Formula; Space group; Functional; Remark; Mixing energy relative to OsGe and OsSi in the P213 structure [meV atom⁻¹]
Os₄SiGe₃; R3, No. 146; HSEsol; doubtful: it includes the strain energy of another functional's geometry; 9.173